Simulation summary

Q: What does HSE06 give for a Ta2WC3(001) slab (I4/mmm) (13.2 Å thick film)?
A: The calculated energy gap is 0.0 eV.

Task: estimate the HISS+SOC result for the (100) surface of InAl4Sb5 (I-4) (9.8 Å film).
Answer: calculated energy gap 0.9 eV

Q: What does PBEsol give for Sr4AlGa5 (Amm2)?
A: The calculated energy gap is 0.0 eV.

Task: estimate the HSE12 result for a CsCNSe(010) slab (Pnma) (9.5 Å thick film).
Answer: calculated energy gap 4.9 eV

Q: What does r²SCAN give for HfZrTa2Sn2 (Fmm2)?
A: The calculated energy gap is 0.0 eV.

Q: What does HSE06 give for a Zn3S2Te(11-20) slab (P3m1) (4.0 Å thick film)?
A: The calculated energy gap is 3.7 eV.

Task: estimate the HSE06 result for Al2SiSe (I-42d).
Answer: calculated energy gap 1.8 eV

Task: estimate the LDA result for a Pd2Au3Sn2(100) slab (C2/m) (13.8 Å thick film).
Answer: calculated energy gap 0.0 eV

Q: What does HSE06 give for a V5Mo2(100) slab (C2/m) (13.4 Å thick film)?
A: The calculated energy gap is 0.0 eV.

Task: estimate the HSEsol result for the (11-20) surface of SrRhZnIn (R3m) (4.4 Å film).
Answer: calculated energy gap 0.0 eV

Task: estimate the GAM result for a Ti4IrCo(101) slab (P4/mmm) (11.5 Å thick film).
Answer: calculated energy gap 0.0 eV

Q: What does r²SCAN+SOC give for a LaPt4CuGa2(11-20) slab (R-3m) (6.4 Å thick film)?
A: The calculated energy gap is 0.0 eV.

Q: What does HSE06 give for NiAuIn2 (P-3m1)?
A: The calculated energy gap is 0.0 eV.

Q: What does HSE06 give for the (100) surface of BaCo2Ga5 (Immm) (6.1 Å film)?
A: The calculated energy gap is 0.0 eV.

Q: What does r²SCAN give for Mg3MoN3 (Cmcm)?
A: The calculated energy gap is 0.0 eV.

Q: What does HSE06 give for a Sc3PdGe3(001) slab (C2/m) (12.3 Å thick film)?
A: The calculated energy gap is 0.0 eV.